We ran DFT (PBEsol) on Ga2O6Sr3 (R-3c) and found that its static dielectric constant is 13.6. When vacancy-ordered double perovskite caesium hexachloroplatinate (Fm-3m) (+1.6% uniaxial strain along [110], other dimensions held) is calculated with DFT (PBEsol), the static dielectric constant is 5.7. When GaPRb (C2/m) is calculated with DFT (PBEsol) (remark: doubtful), the static dielectric constant is 15.0. When Al3InP4 (Amm2) (-2% biaxial strain in the (100) plane) is calculated with DFT (PBEsol) (remark: doubtful), the static dielectric constant is 11.1. We ran DFT (PBEsol) on Al4As2NP (P-4m2) (remark: doubtful) and found that its static dielectric constant is 13.7. When CaFS (C2/m) is calculated with r2SCAN meta-GGA, the static dielectric constant is 9.3. When F2TeTh (Pmmn) is calculated with DFT (PBEsol) (remark: doubtful), the static dielectric constant is 21.4. We ran DFT (PBEsol) on Na2TiF6 (sodium fluorotitanate) (P-31m) and found that its static dielectric constant is 6.5. When LiO2Ta (P63/mmc) is calculated with DFT (PBEsol), the static dielectric constant is 13.9. When RaSrSTe (R3m) is calculated with DFT (PBEsol), the static dielectric constant is 13.3. When Cs2PdF6 (Fm-3m) is calculated with DFT (PBEsol), the static dielectric constant is 5.5. We ran DFT (PBEsol) on LiHS (lithium hydrogen sulfide) (Pmc21) and found that its static dielectric constant is 5.3. We ran r2SCAN+D3(BJ)-ATM on C6H2B2F2Se4 (P-1) and found that its static dielectric constant is 3.7. When ScHOSe (P21/m) is calculated with DFT (PBEsol), the static dielectric constant is 17.6. When Cl6CsP (F-43m) is calculated with DFT (PBEsol), the static dielectric constant is 4.1. We ran DFT (PBEsol) on AlO6ScY2 (R-3) (-1.6% uniaxial strain along [0001]) and found that its static dielectric constant is 26.4.